First-principles data

We ran r2SCAN+rVV10 on monoclinic AgGeSeS₂ (space group C2/m) (remark: metallic, and in good metals electrons carry most of the heat) and found that its B/G is 2.01, its longitudinal wave velocity is 3.04 km/s, its shear sound velocity is 1.66 km/s, its mean sound velocity v_m is 1.85 km/s, its Debye characteristic temperature is 194 K and its κ_min is 0.44 W m-1 K-1.

When Sc4Ga2O (space group I4/mmm) is calculated with r²SCAN (remark: metallic, and in good metals electrons carry most of the heat), the B/G is 1.56, the longitudinal wave velocity is 6.36 km/s, the shear sound velocity is 3.74 km/s, the mean sound velocity v_m is 4.15 km/s, the Debye characteristic temperature is 467 K and the κ_min is 1.1 W m-1 K-1.

We ran r²SCAN on orthorhombic Ba₃(CN₂)₂ (space group Immm) (remark: metallic, and in good metals electrons carry most of the heat) and found that its B/G is 1.62, its longitudinal wave velocity is 4.04 km/s, its shear sound velocity is 2.35 km/s, its mean sound velocity v_m is 2.61 km/s, its Debye characteristic temperature is 291 K and its κ_min is 0.68 W m-1 K-1.

When orthorhombic iron monoaluminide (space group Imma) is calculated with r²SCAN (remark: metallic, and in good metals electrons carry most of the heat), the B/G is 1.77, the longitudinal wave velocity is 6.71 km/s, the shear sound velocity is 3.81 km/s, the mean sound velocity v_m is 4.24 km/s, the Debye characteristic temperature is 540 K and the κ_min is 1.5 W m-1 K-1.

When orthorhombic CaSc₂S₄ (space group Cmcm) is calculated with r²SCAN, the B/G is 1.82, the longitudinal wave velocity is 6.76 km/s, the shear sound velocity is 3.81 km/s, the mean sound velocity v_m is 4.24 km/s, the Debye characteristic temperature is 459 K and the κ_min is 1.1 W m-1 K-1.

When α-molybdenum diboride (space group P6/mmm) is calculated with r²SCAN (remark: metallic, and in good metals electrons carry most of the heat), the B/G is 1.83, the longitudinal wave velocity is 8.54 km/s, the shear sound velocity is 4.80 km/s, the mean sound velocity v_m is 5.34 km/s, the Debye characteristic temperature is 772 K and the κ_min is 2.4 W m-1 K-1. When MoB2 (phase not stated) is measured, the Debye temperature is 534 K (calorimetric, low temperature, acoustic modes only convention, low-temperature heat capacity).

When monoclinic CrOSe (space group C2/m) is calculated with r²SCAN, the B/G is 2.30, the longitudinal wave velocity is 5.71 km/s, the shear sound velocity is 3.00 km/s, the mean sound velocity v_m is 3.35 km/s, the Debye characteristic temperature is 400 K and the κ_min is 1.0 W m-1 K-1.

We ran r²SCAN on orthorhombic LuPtAl (space group Pnma) (remark: metallic, and in good metals electrons carry most of the heat) and found that its B/G is 2.98, its longitudinal wave velocity is 4.01 km/s, its shear sound velocity is 1.93 km/s, its mean sound velocity v_m is 2.17 km/s, its Debye characteristic temperature is 243 K and its κ_min is 0.62 W m-1 K-1.

We ran r²SCAN on hexagonal Tl₂TiGe₃O₉ (space group P6₃/m) and found that its B/G is 2.27, its longitudinal wave velocity is 4.38 km/s, its shear sound velocity is 2.30 km/s, its mean sound velocity v_m is 2.58 km/s, its Debye characteristic temperature is 314 K and its κ_min is 0.84 W m-1 K-1.

We ran r²SCAN on orthorhombic Sb₃O₇F (space group Cmmm) and found that its B/G is 1.74, its longitudinal wave velocity is 7.70 km/s, its shear sound velocity is 4.39 km/s, its mean sound velocity v_m is 4.88 km/s, its Debye characteristic temperature is 636 K and its κ_min is 1.8 W m-1 K-1.

We ran r2SCAN+rVV10 on monoclinic AuSb₅ (space group C2/m) (remark: metallic, and in good metals electrons carry most of the heat) and found that its B/G is 2.47, its longitudinal wave velocity is 3.51 km/s, its shear sound velocity is 1.80 km/s, its mean sound velocity v_m is 2.01 km/s, its Debye characteristic temperature is 200 K and its κ_min is 0.44 W m-1 K-1.

When monoclinic Bi₅Al₂O₁₂ (space group C2/m) is calculated with r²SCAN (remark: metallic, and in good metals electrons carry most of the heat), the B/G is 2.65, the longitudinal wave velocity is 4.80 km/s, the shear sound velocity is 2.40 km/s, the mean sound velocity v_m is 2.70 km/s, the Debye characteristic temperature is 340 K and the κ_min is 0.96 W m-1 K-1.

When monoclinic MgCoMnO₄ (space group P2/m) is calculated with r2SCAN+U, the B/G is 1.74, the longitudinal wave velocity is 7.34 km/s, the shear sound velocity is 4.19 km/s, the mean sound velocity v_m is 4.66 km/s, the Debye characteristic temperature is 634 K and the κ_min is 1.8 W m-1 K-1.

We ran r2SCAN+rVV10 on rhombohedral Ag₆InBr₁₂ (space group R3̄) (remark: metallic, and in good metals electrons carry most of the heat) and found that its B/G is 3.33, its longitudinal wave velocity is 2.74 km/s, its shear sound velocity is 1.27 km/s, its mean sound velocity v_m is 1.43 km/s, its Debye characteristic temperature is 141 K and its κ_min is 0.32 W m-1 K-1.

When YCuO3 (space group Pnma) is calculated with r²SCAN, the B/G is 2.11, the longitudinal wave velocity is 6.22 km/s, the shear sound velocity is 3.35 km/s, the mean sound velocity v_m is 3.74 km/s, the Debye characteristic temperature is 497 K and the κ_min is 1.4 W m-1 K-1.

When orthorhombic Sc₆CoRu₅ (space group Immm) is calculated with r²SCAN (remark: metallic, and in good metals electrons carry most of the heat), the B/G is 2.41, the longitudinal wave velocity is 5.47 km/s, the shear sound velocity is 2.82 km/s, the mean sound velocity v_m is 3.16 km/s, the Debye characteristic temperature is 372 K and the κ_min is 0.97 W m-1 K-1.

We ran r²SCAN on tetragonal LaNiRuB₂ (space group I4̄m2) (remark: metallic, and in good metals electrons carry most of the heat) and found that its B/G is 1.74, its longitudinal wave velocity is 5.65 km/s, its shear sound velocity is 3.22 km/s, its mean sound velocity v_m is 3.58 km/s, its Debye characteristic temperature is 438 K and its κ_min is 1.1 W m-1 K-1.

When rhombohedral calcium nitride fluoride (space group R3̄m) is calculated with r²SCAN, the B/G is 1.54, the longitudinal wave velocity is 6.74 km/s, the shear sound velocity is 3.97 km/s, the mean sound velocity v_m is 4.40 km/s, the Debye characteristic temperature is 528 K and the κ_min is 1.3 W m-1 K-1.

We ran r²SCAN on orthorhombic La₂InAl₅ (space group Amm2) (remark: metallic, and in good metals electrons carry most of the heat) and found that its B/G is 1.63, its longitudinal wave velocity is 4.95 km/s, its shear sound velocity is 2.88 km/s, its mean sound velocity v_m is 3.19 km/s, its Debye characteristic temperature is 333 K and its κ_min is 0.73 W m-1 K-1.

We ran r2SCAN+rVV10 on monoclinic Ca₃MgP (space group P2₁/m) (remark: metallic, and in good metals electrons carry most of the heat) and found that its B/G is 1.64, its longitudinal wave velocity is 5.49 km/s, its shear sound velocity is 3.18 km/s, its mean sound velocity v_m is 3.53 km/s, its Debye characteristic temperature is 338 K and its κ_min is 0.68 W m-1 K-1.

We ran r²SCAN on tetragonal TbV₄Fe₈ (space group I4/mmm) (remark: metallic, and in good metals electrons carry most of the heat) and found that its B/G is 1.89, its longitudinal wave velocity is 5.48 km/s, its shear sound velocity is 3.06 km/s, its mean sound velocity v_m is 3.40 km/s, its Debye characteristic temperature is 425 K and its κ_min is 1.1 W m-1 K-1.

We ran r²SCAN on hexagonal Zr₂IrGa₃ (space group P6₃/mmc) (remark: metallic, and in good metals electrons carry most of the heat) and found that its B/G is 1.84, its longitudinal wave velocity is 5.25 km/s, its shear sound velocity is 2.95 km/s, its mean sound velocity v_m is 3.28 km/s, its Debye characteristic temperature is 382 K and its κ_min is 0.95 W m-1 K-1.

When trigonal InSnS₃ (space group P3̄1m) is calculated with r2SCAN+rVV10, the B/G is 2.95, the longitudinal wave velocity is 3.23 km/s, the shear sound velocity is 1.56 km/s, the mean sound velocity v_m is 1.76 km/s, the Debye characteristic temperature is 180 K and the κ_min is 0.42 W m-1 K-1.

We ran r²SCAN on cubic zinc fluorozirconate (space group Fm3̄m) and found that its B/G is 2.71, its longitudinal wave velocity is 6.26 km/s, its shear sound velocity is 3.11 km/s, its mean sound velocity v_m is 3.50 km/s, its Debye characteristic temperature is 410 K and its κ_min is 1.1 W m-1 K-1.

When tetragonal Mg₂Pd₅As₂ (space group P4/mmm) is calculated with r²SCAN (remark: metallic, and in good metals electrons carry most of the heat), the B/G is 9.10, the longitudinal wave velocity is 3.98 km/s, the shear sound velocity is 1.23 km/s, the mean sound velocity v_m is 1.40 km/s, the Debye characteristic temperature is 164 K and the κ_min is 0.55 W m-1 K-1.

We ran r²SCAN on cubic Ba₂YHfO₆ (space group Fm3̄m) (remark: metallic, and in good metals electrons carry most of the heat) and found that its B/G is 1.86, its longitudinal wave velocity is 5.74 km/s, its shear sound velocity is 3.21 km/s, its mean sound velocity v_m is 3.57 km/s, its Debye characteristic temperature is 423 K and its κ_min is 1.1 W m-1 K-1.

We ran r²SCAN on tetragonal Ta₂NiPt₉ (space group P4/mmm) (remark: metallic, and in good metals electrons carry most of the heat) and found that its B/G is 2.49, its longitudinal wave velocity is 4.48 km/s, its shear sound velocity is 2.29 km/s, its mean sound velocity v_m is 2.56 km/s, its Debye characteristic temperature is 308 K and its κ_min is 0.82 W m-1 K-1.

We ran r²SCAN on tugtupite (Na₄BeAlSi₄O₁₂Cl) and found that its B/G is 1.71, its longitudinal wave velocity is 6.84 km/s, its shear sound velocity is 3.92 km/s, its mean sound velocity v_m is 4.35 km/s, its Debye characteristic temperature is 534 K and its κ_min is 1.4 W m-1 K-1.

We ran r²SCAN on orthorhombic Ba₂ZnGa₂ (space group Immm) (remark: metallic, and in good metals electrons carry most of the heat) and found that its B/G is 2.65, its longitudinal wave velocity is 3.03 km/s, its shear sound velocity is 1.52 km/s, its mean sound velocity v_m is 1.70 km/s, its Debye characteristic temperature is 162 K and its κ_min is 0.35 W m-1 K-1.

We ran r²SCAN on orthorhombic Sc₃AlC₃ (space group Pmma) (remark: metallic, and in good metals electrons carry most of the heat) and found that its B/G is 1.56, its longitudinal wave velocity is 7.70 km/s, its shear sound velocity is 4.53 km/s, its mean sound velocity v_m is 5.02 km/s, its Debye characteristic temperature is 611 K and its κ_min is 1.6 W m-1 K-1.

We ran r²SCAN on hexagonal NdRe₂ (space group P6₃/mmc) (remark: metallic, and in good metals electrons carry most of the heat) and found that its B/G is 8.93, its longitudinal wave velocity is 3.91 km/s, its shear sound velocity is 1.22 km/s, its mean sound velocity v_m is 1.39 km/s, its Debye characteristic temperature is 154 K and its κ_min is 0.49 W m-1 K-1.

We ran r2SCAN+U+rVV10 on monoclinic InVF₃ (space group C2/m) and found that its B/G is 2.00, its longitudinal wave velocity is 2.93 km/s, its shear sound velocity is 1.60 km/s, its mean sound velocity v_m is 1.79 km/s, its Debye characteristic temperature is 209 K and its κ_min is 0.52 W m-1 K-1.